DFT results

1. ZnB2C8N8 (zinc tetracyanoborate), neutral C-on-N antisite (site 2 of 2) in a sheet, 19 atoms/cell: HSEsol (remark: doubtful) ionization potential 10.81 eV
2. BaCaZnAs2 (space group Cmc21), (110) surface, 12.5 Å film: TM ionization potential 2.89 eV